Within r2SCAN+rVV10, Ni5SiS2 (I4/mmm) is found to have a relaxation strain of the exfoliated layer of 0.0 %, a bulk interlayer spacing of 8.50 Å and a d_min (interlayer, atom to atom) of 3.48 Å.
Within r2SCAN+rVV10, BiUSe4 (C2/m) is found to have a nearest-neighbour U–Se distance of 2.72 Å and a nearest-neighbour Bi–Se distance of 2.92 Å.
The neutral point defect Va_Cl in CsBC3ClF9 (P213) (chlorine chemical potential at its upper limit) was studied in r²SCAN, where its formation energy before geometry optimization equals 3.73 eV and its change in total magnetic moment equals 1 μB.
Within r²SCAN, a (001) slab of ScMgPt2Ga4 (Amm2) (terminated by Mg over 2 Ga and, on the other side, terminated by Sc over 2 Ga) is found to have an avg. surface energy γ_s of 1.22 J m⁻² and a mean surface stress (f_xx + f_yy)/2 (tension positive) of 0.5 N/m.
Within r2SCAN with HSE06 band edges, N on O's site in MgO2 (Pa-3) (in equilibrium with the phases into which the crystal would decompose) is found to have a formation energy (E_F = E_g/2) of 3.99 eV.
Within HSE, the Si_Hf–Ti_Hf complex in monoclinic HfO2 (P21/c) (remark: the host may rearrange around Si_Hf–Ti_Hf(+2)) is found to have a binding energy (energy cost of separating the pair) for Fermi level at the host's own trapped hole's level of 0.42 eV.
Within r²SCAN, the (10-14) surface of ScInO3 (R-3) (ending in O over 2 O, from the bulk band edges) is found to have a CBM depth below vacuum of 3.58 eV.
LaHAt2 (P63/mmc) was studied in r2SCAN+rVV10, where its exfoliation energy per unit area equals 15.3 meV Å⁻², its E_exfoliation equals 60 meV atom⁻¹, its ionization potential (IP) of the isolated layer equals 6.25 eV and its monolayer EA equals 3.05 eV.
Within r2SCAN+U+rVV10, FeRe2O8 (C2/m) is found to have a formation energy per atom of -1.77 eV per atom.
Within r²SCAN, a (10-10) slab of Co2Ta9S6 (P-62m) (terminated by Ta over Ta and S) is found to have a workfunction of 3.37 eV.
Within r2SCAN with HSE06 band edges, the point defect Va_Ag in AgBS2 (R3c) (Δμ at the growth limit of lowest defect ΔH_f) (remark: further charges may be stable) is found to have a defect formation energy ΔH_D,q (q = -1, E_F = E_V) of 1.50 eV.
Within r2SCAN with HSE06 band edges, the point defect Be_B in PdB2O4 (I-42d) (crystallographic site 8d, x/a = 1.0, y/b = 0.25, z/c = 0.12) (remark: further charges may be stable) is found to have an unpaired-electron count n_unp at a net charge of 0 of 1 and an unpaired-electron count n_unp at a net charge of -1 of 0.00.
A (201) slab of CuO (P42/mmc) (terminated by O over Cu, from the bulk band edges) was studied in r²SCAN, where its CBM depth below vacuum equals 5.52 eV.
Within r2SCAN+rVV10, PbSe6Br2 (C2/m) is found to have an exfoliation energy per unit area of 18.2 meV Å⁻², an E_exfoliation of 82 meV atom⁻¹ and an ionization potential (IP) of the isolated layer of 5.87 eV.
Within r²SCAN, a (100) slab of monoclinic LaPt2Ge2 (P21/c) (terminated by La over Pt) is found to have a workfunction of 2.39 eV.
Within r²SCAN, a (110) slab of rock-salt TmN (terminated by TmN over TmN) (remark: 4f levels left out) is found to have an offset of occupied surface levels above the VB edge of 0.33 eV and a mean in-plane tensile surface stress of 1.0 N/m.